Computed values

Y3Os(0 2 1) surface (space group Pnma)
functional: r2SCAN
E_vac − EF: 2.96 eV

Co2N (dicobalt nitride) (space group Pnnm), (1 0 1) facet
functional: r2SCAN
E_vac − EF: 4.11 eV

BaPt2As2 (space group P4/nmm), (103) surface
functional: r2SCAN
E_vac − EF: 3.72 eV

face-centered cubic iridium(2 1 1) surface
functional: r2SCAN
E_vac − EF: 5.29 eV
lab value: Ir (Fm-3m): work function = 5.67 eV (one particular crystal face)